Calculated properties

We ran r2SCAN+SOC on HgGeS3 (P-1) and found that its bandgap (r2SCAN, SOC included) is 2.14 eV.
When La2RuCu3 (Cm) is calculated with DFT-r2SCAN, the mean Bader atomic volume of lanthanum is 21.8 Å3, the mean Bader atomic volume of ruthenium is 23.0 Å3 and the mean Bader atomic volume of copper is 17.5 Å3.
We ran DFT-r2SCAN on K4FeNp3O12 (Im-3m) and found that its Np–O nearest-neighbor distance is 1.98 Å, its Fe–O nearest-neighbor distance is 2.21 Å and its K–O nearest-neighbor distance is 2.96 Å.
We ran r2SCAN+rVV10 on Bi2Cu2ScO4S2 (I4/mmm) and found that its atomic volume is 15.0 A^3/atom.
We ran r2SCAN shifted to the HSE06 gap on Li4PaS4 (C2/m) and found that its n(0) is 1.95, its ε_inf is 3.81, its refractive index at 589 nm is 2.01, its birefringence Δn at long wavelengths is 0.106, its Δn(589 nm) is 0.128 and its threshold energy for direct absorption of 1 per micrometer is 2.79 eV.
When Ti3VC2Sb2 (P3m1) is calculated with DFT-r2SCAN, the rigidity modulus is 78.2 GPa, the elastic modulus (E) is 200 GPa, the Poisson ratio is 0.28, the crystal density is 6.60 g/cc, the inverse volume compressibility is 152 GPa and the elastic anisotropy index Aᵁ is 0.41.
When Cs2PaSe3 (C2/m) is calculated with r2SCAN+rVV10, the Pa–Se nearest-neighbor distance is 2.90 Å and the Cs–Se nearest-neighbor distance is 3.38 Å.
When ordered Ta0.5Nb0.5ON (C2/m) is calculated with r2SCAN+SOC, the valence-band spin splitting is 0.00 meV, the VB spin-splitting coefficient α is 0.00 eV Å, the conduction band spin-splitting energy is 0.00 meV and the conduction-band spin-splitting coefficient α is 0.00 eV Å.
We ran DFT-r2SCAN on KSbP2S6 (P21) and found that its pressure coefficient of the band gap dE_g/dP is -62.5 meV/GPa, its computed band gap volume deformation potential is 0.90 eV, its computed rate of change of the minimum vertical gap with the natural logarithm of volume is 0.90 eV and its inverse volume compressibility is 14.4 GPa.
We ran DFT-r2SCAN on Mg2NiPd9 (P4/mmm) and found that its per-atom electron population of the occupied Ni(3d) states is 8.7, its EF-referenced center of mass of the occupied Ni 3d partial DOS is -1.92 eV, its per-atom electron population of the occupied Pd(4d) states is 9.4 and its EF-referenced center of mass of the occupied Pd 4d partial DOS is -2.67 eV.
When MnAl6Si4O19 (P21/m) is calculated with r2SCAN+U, the electron m* (∥ b) is 8.9 mₑ.
When Ce3NbO7 (Cmcm) is calculated with r2SCAN+U, the computed bandgap energy is 0.57 eV.
When D022 hafnium trialuminide (I4/mmm) is calculated with DFT-r2SCAN, the per-atom electron population of the occupied Hf(5d) states is 3.5, the EF-referenced center of mass of the occupied Hf 5d partial DOS is -2.05 eV, the per-atom electron population of the occupied Al(3p) states is 2.1 and the EF-referenced center of mass of the occupied Al 3p partial DOS is -3.40 eV.
We ran DFT-r2SCAN on CaRhGe2 (Immm) and found that its reflectance (λ = 450 nm) is 43 %, its reflectance (λ = 550 nm) is 47 %, its reflectance (λ = 633 nm) is 50 % and its reflectance (λ = 650 nm) is 51 %.
When V3Ir4Al8 (Pm-3m) is calculated with DFT-r2SCAN, the DOS(EF) (with SOC) is 0.52 per eV per atom and the cohesive energy including spin-orbit coupling is 5.33 eV per atom.
We ran r2SCAN shifted to the HSE06 gap on Rb2Zn5As4 (Cmcm) and found that its n(0) is 3.39, its ε_inf is 11.5, its refractive index at 589 nm is 4.28, its birefringence Δn at long wavelengths is 0.093, its Δn(589 nm) is 0.297 and its threshold energy for direct absorption of 1 per micrometer is 1.39 eV.